{"formula": "TiW3S6Te2", "sg": "P3m1", "xc": "rVV10", "incompressibility [GPa]": 52}
{"formula": "TiVWN3", "sg": "P-6, hexagonal", "xc": "MACE-MPA-0 (machine-learned potential)", "incompressibility [GPa]": 376}
{"formula": "Cu2HgSiSTe3", "sg": "Cm, monoclinic", "xc": "PET-OMat-S (machine-learned potential)", "incompressibility [GPa]": 49}
{"formula": "LaRuCoB2", "sg": "I-4m2, tetragonal", "xc": "DFT (PBEsol)", "incompressibility [GPa]": 132}
{"formula": "ZrPtCu2", "sg": "Cmcm, orthorhombic", "xc": "DFT (PBEsol)", "incompressibility [GPa]": 157}
{"formula": "Ca2CdSe2F2", "sg": "P-4m2, tetragonal", "xc": "DFT-LDA", "incompressibility [GPa]": 70}
{"formula": "Sc3In2AgSe8", "sg": "R3m, rhombohedral", "xc": "DFT (PBEsol)", "incompressibility [GPa]": 61}
{"formula": "AlVPd2", "sg": "P4/mmm, tetragonal", "xc": "DFT (PBEsol)", "incompressibility [GPa]": 194}